Nb3Pd, (010) film, about 9 Å thick ({110} on the underlying cubic axes), with Zr for the outermost Nb by WC => DOS near E_F (about ±0.2 eV) 1.265 states/eV per atom